First-principles data

solid Mo(C5H5)(CF3)(CO)3 (CF3 has SMILES F[C-](F)F), molecular crystal, space group P1, 1 formula unit per primitive cell
functional: r2SCAN-D4//rev-vdW-DF2
remark: the same calculation in rev-vdW-DF2 missed its lab check on differences between like compounds
static sublimation energy (no vibrations): 90.4 kJ/mol
sublimation enthalpy at 298 K: 85.4 kJ/mol
D4 dispersion part of the static sublimation energy: 47.6 kJ/mol

sublimation of HfCl₄, polymeric chains, space group P2/c, 2 formula units in the primitive cell
functional: r2SCAN+rVV10//rev-vdW-DF2
remark: the same calculation in rev-vdW-DF2 missed its lab check on differences between like compounds
static sublimation energy (no vibrations): 108.9 kJ/mol
sublimation enthalpy at 298 K: 104.0 kJ/mol

solid Ag(C9H27Si4)(C11H20N2) (C9H27Si4 has SMILES C[Si](C)(C)[Si-]([Si](C)(C)C)[Si](C)(C)C, C11H20N2 has SMILES CC(C)(C)n1[c-][n+](C(C)(C)C)cc1), molecular crystal in the P21/c structure, primitive cell of 4 formula units
functional: r2SCAN+rVV10//rev-vdW-DF2
remark: the same calculation in rev-vdW-DF2 missed its lab check on differences between like compounds
static sublimation energy (no vibrations): 161.4 kJ/mol
sublimation enthalpy at 298 K (estimated as the static energy minus 2RT): 156.5 kJ/mol

solid C9H27ClGe4 (SMILES [CH3][Ge]([CH3])([CH3])[Ge]([Cl])([Ge]([CH3])([CH3])[CH3])[Ge]([CH3])([CH3])[CH3]), molecular crystal, space group Pa-3, 8 formula units per primitive cell, hypothetical packing copied from the Si analogue
functional: r2SCAN-D4//rev-vdW-DF2
remark: the same calculation in rev-vdW-DF2 missed its lab check on differences between like compounds
static sublimation energy (no vibrations): 92.5 kJ/mol
sublimation enthalpy at 298 K (estimated as the static energy minus 2RT): 87.5 kJ/mol
D4 dispersion part of the static sublimation energy: 61.3 kJ/mol

solid Hf(C5H4Me)2Cl2, orthorhombic molecular crystal, Pnma (No. 62), Z = 4
functional: rev-vdW-DF2
remark: this method missed its lab check on differences between like compounds; this functional's sublimation energies depend on the pseudopotentials
static sublimation energy (no vibrations): 122.7 kJ/mol
sublimation enthalpy at 298 K: 117.5 kJ/mol
energy to separate the crystal into unrelaxed molecules: 126.4 kJ/mol
energy change of a free molecule on relaxing from its shape in the crystal: -3.7 kJ/mol

Ga(C₇H₁₃N)Cl₂H in the solid state (where C₇H₁₃N has the SMILES string C₁CN₂CCC₁CC₂), molecular crystal, space group Pbcm, 4 formula units per primitive cell
functional: rev-vdW-DF2
remark: this method missed its lab check on differences between like compounds; this functional's sublimation energies depend on the pseudopotentials
static sublimation energy (no vibrations): 111.7 kJ/mol
sublimation enthalpy at 298 K: 107.0 kJ/mol
energy to separate the crystal into unrelaxed molecules: 115.6 kJ/mol
energy change of a free molecule on relaxing from its shape in the crystal: -3.8 kJ/mol

sublimation Ir2(C3H3N2)2(CO)4(s) → Ir2(C3H3N2)2(CO)4(g) (C3H3N2 has SMILES c1cn[n-]c1), molecular crystal, space group Pnma, 4 formula units per primitive cell, hypothetical packing copied from the Rh analogue
functional: PBE0-D4//rev-vdW-DF2
remark: the same calculation in rev-vdW-DF2 missed its lab check on differences between like compounds
static sublimation energy (no vibrations): 118.2 kJ/mol
sublimation enthalpy at 298 K (estimated as the static energy minus 2RT): 113.3 kJ/mol
D4 dispersion part of the static sublimation energy: 132.5 kJ/mol

sublimation reaction 1/2 Ga₂(NiPr₂)₂H₄(s) = GaC₆H₁₆N(g), molecular solid in C2/c, primitive cell of 2 formula units, assumed to pack like the corresponding aluminum compound
functional: rev-vdW-DF2
remark: this method missed its lab check on differences between like compounds; this functional's sublimation energies depend on the pseudopotentials
static sublimation energy (no vibrations): 123.2 kJ/mol
sublimation enthalpy at 298 K: 116.6 kJ/mol

solid As4O6 (SMILES O1[As]2O[As]3O[As]1O[As](O2)O3), molecular crystal, space group Fd-3m, 2 formula units per primitive cell
functional: r2SCAN-D4//rev-vdW-DF2
remark: the same calculation in rev-vdW-DF2 missed its lab check on differences between like compounds
static sublimation energy (no vibrations): 128.0 kJ/mol
sublimation enthalpy at 298 K: 123.5 kJ/mol
D4 dispersion part of the static sublimation energy: 60.8 kJ/mol

the sublimation Ga2(tBu)2(NEtMe)2Cl2(s) → Ga2(tBu)2(NEtMe)2Cl2(g), molecular crystal, space group P-421c, 4 formula units per primitive cell, hypothetical packing copied from the Al analogue
functional: rev-vdW-DF2
remark: this method missed its lab check on differences between like compounds; this functional's sublimation energies depend on the pseudopotentials
static sublimation energy (no vibrations): 126.3 kJ/mol
sublimation enthalpy at 298 K (estimated as the static energy minus 2RT): 121.4 kJ/mol
energy to separate the crystal into unrelaxed molecules: 129.1 kJ/mol
energy change of a free molecule on relaxing from its shape in the crystal: -2.8 kJ/mol

solid Mo(C5H5)(allyl)(CO)2, molecular crystal, space group P21/c, 8 formula units per primitive cell, hypothetical packing copied from the Cr analogue, an ordered model of a disordered crystal
functional: rev-vdW-DF2
remark: this method missed its lab check on differences between like compounds; this functional's sublimation energies depend on the pseudopotentials
static sublimation energy (no vibrations): 95.2 kJ/mol
sublimation enthalpy at 298 K (estimated as the static energy minus 2RT): 90.2 kJ/mol
energy to separate the crystal into unrelaxed molecules: 98.4 kJ/mol
energy change of a free molecule on relaxing from its shape in the crystal: -3.2 kJ/mol

solid Gd(C11H20NO2)3 (C11H20NO2 has SMILES COCCN=C(C)C=C([O-])C(C)(C)C), molecular crystal in the P21/c structure, primitive cell of 4 formula units
functional: r2SCAN-D4//rev-vdW-DF2
remark: the same calculation in rev-vdW-DF2 missed its lab check on differences between like compounds
static sublimation energy (no vibrations): 157.3 kJ/mol
sublimation enthalpy at 298 K (estimated as the static energy minus 2RT): 152.3 kJ/mol
D4 dispersion part of the static sublimation energy: 115.4 kJ/mol